Calculated properties

Formula	System	Theory	Remark	Result
the reaction Ru(cymene)(tmm)* → Ru(cymene)* + tmm* on Ru(0001) precovered with 5.0 H per nm²	1.59 nm² cell, cymene: p-cymene, tmm: trimethylenemethane	harmonic transition-state theory on rev-vdW-DF2	this method missed its lab check on clean surfaces' barriers; the search may have missed a lower arrangement of the layer; any barrier to entering the layer is left out; DFT didn't follow the whole path; may be too fast, as any rise to the separated fragments isn't counted	log10 of the reactive sticking coefficient at 300 °C, neglecting site blocking by the layer 0.0
hydroxylated m-HfO₂(001) slab with 7.6 bridge-bonded OH per nm² of surface	C atom (in C11H24HfN3; bonded to 3 H and N; C-N 1.46 Å; one of 4 alike) of reacted HfCp(NMe2)3 (turned into C11H24HfN3 (with H from the slab, on Hf and O)), surface coverage 0.95 nm⁻²	r2SCAN ΔSCF on r2SCAN+rVV10 geometries	its lab check passed, but had no case like this; other products may be lower	BE(C 1s) relative to E_vac of the surface prior to adsorption (single-line experimental calibration) 291.00 eV
AlN	nearest-neighbor Ca_Al–Ga_Al pair, charge 0, spin 1/2, about C1 symmetry, nucleus: Al with 4 N at 1.87 to 1.90 Å, 4.51 Å from the atom with the most spin	r2SCAN on HSE06 geometries	-	²⁷Al nuclear quadrupole coupling constant (NQCC) -2.29 MHz; N↑ − N↓ in the atom's Voronoi cell 0.005 electrons
ZnO	nearest-neighbor Na_Zn–Na_Zn pair, charge -1, spin 1/2, about Cs symmetry, nucleus: Na with 4 O at 2.14 to 2.27 Å, part of the defect, 2.27 Å from the atom with the most spin	DD-PBE0 on HSE06 geometries	-	²³Na NQCC 5.35 MHz; N↑ − N↓ in the atom's Voronoi cell 0.006 electrons
alpha-cristobalite SiO₂ (101) surface carrying 4.9 × 10¹⁴ single silanols/cm²	band of the torsion of OH bonded to Si (the higher in wavenumber of 2 such; one mode per cell) at the reacting site after the step Hf-O-H* + GaMe3 → Hf-O-GaMe2* + CH4 (earlier: HfCl4 binds at O-H and loses Cl as HCl, then H2O replaces the grafted group's Cl with OH, releasing HCl (three times)), simulation cell of 1.6 nm²	rev-vdW-DF2	not checked against measurements; the product may have lower forms	out-of-plane IR intensity per cell 5.4 km/mol
amorphous In-Ga-Zn oxide (In:Ga:Zn = 3:1:1)	O atom (bonded to 3 In; 3.69 Å from the defect) at an O vacancy holding one H (charge +1; as H on metal; the missing O was bonded to 3 In and 1 Zn; nearest metals In at 2.1 Å, In at 2.2 Å, Zn at 2.2 Å, In at 2.4 Å and Ga at 2.9 Å)	DFT-r2SCAN	not checked against measurements; a learned potential made the glass; without the cell's charged background, about 0.2 eV higher per unit of positive charge; with the core hole its sign may differ	O 1s binding energy shift in the initial-state approximation, relative to the O mean in the pristine film -0.04 eV; defect-induced initial-state shift in the O 1s binding energy of the same atom 0.04 eV
the reaction Co(acac)3* → Co(CH3C(O)CHC(CH2)O)(acac)2* + H* on Co/Si-terminated CoSi(100) precovered with 2.6 CH3 per nm²	1.56 nm² cell, acac: acetylacetonate	harmonic transition-state theory on r2SCAN+rVV10//rev-vdW-DF2	the same calculation in rev-vdW-DF2 missed its lab check on clean surfaces' barriers; the slab's lower magnetic state isn't used; may be too fast, as any rise to the separated fragments isn't counted	log10 of the forward rate constant in s⁻¹ at 200 °C 7.2; log10 of the forward rate constant in s⁻¹ at 300 °C 8.1; log10 of the forward rate constant in s⁻¹ at 400 °C 8.7
Ga₂O₃ in the amorphous phase	Ga atom (neighbours O at 1.86, 1.90, 1.92, 1.97 and 1.99 Å; nearest metal Ga at 2.95 Å; 3.68 Å from the defect) at an O vacancy holding one H (charge 0; as H on metal; the missing O was bonded to 3 Ga; nearest metals Ga at 1.9 Å, Ga at 2.2 Å, Ga at 2.3 Å, Ga at 3.0 Å and Ga at 3.5 Å)	LAK on r2SCAN geometries	not checked against measurements; a learned potential made the glass; the isotropic part lacks core polarization; this form is never the stable one in HSE06	isotropic ⁶⁹Ga hyperfine interaction A_iso 32.7 MHz; ⁶⁹Ga principal hyperfine coupling (smallest in magnitude) 30.2 MHz; intermediate-magnitude principal component of the gallium-69 hyperfine interaction 30.9 MHz; largest-magnitude ⁶⁹Ga A-tensor principal component 37.0 MHz
clean Cu(111) surface	surface Cu atom (bonded to H and 9 Cu, and to Si of the adsorbate; 0.1 Å above the adsorbate-free surface's top heavy atom; one of 2 alike) beside intact adsorbed SiH2(NHtBu)2, surface coverage 0.67 nm⁻²	r2SCAN on r2SCAN+rVV10 geometries	-	net Bader charge of the copper atom in the ground state -0.01 e; Bader charge of Cu with the core hole (hole charge included) 0.50 e; difference between the highest and lowest initial-state Cu 2p3/2 shifts of like atoms 0.05 eV
one strontium atom on an unsupported 1H-WS₂ monolayer with two neighbouring sulfur vacancies on the upper side	-	RPBE on r2SCAN+rVV10 geometries	the same calculation in r2SCAN+rVV10 missed its lab check	E_sheet + E_free atom − E_sheet+atom at the most stable site 2.94 eV; saddle-point energy for permeation relative to the free atom 6.66 eV; energy change from an adatom on the pristine sheet to the most stable site -2.70 eV; energy of the penetration transition state referenced to the adatom on the pristine sheet 6.89 eV
[Cu(C₆H₄O₂)₂]³⁻ in aqueous solution	roughly seesaw, singlet, ligand bound by 4 phenolic O; ligand, in any protonation state: catecholate	ωB97M-V/SMD//B3LYP-D4 with 12 explicit outer waters	-	total outer-water charge (IAO) -0.86 e
In-Ga-Zn oxide (amorphous, 4:2:3 metal atomic ratio)	In atom (bonded to 5 O; 3.17 Å from the defect) at an O vacancy holding two H (charge 0; as two H on metals; the missing O was bonded to 1 In, 1 Ga and 2 Zn; nearest metals Ga at 1.6 Å, Zn at 1.9 Å, In at 2.5 Å, Zn at 2.7 Å and Zn at 3.4 Å)	DFT-r2SCAN	such values missed their lab check, which had only other elements; a learned potential made the glass; the sign means little, as η is near 1	¹¹⁵In quadrupolar coupling constant C_Q -151 MHz; EFG asymmetry parameter η 0.99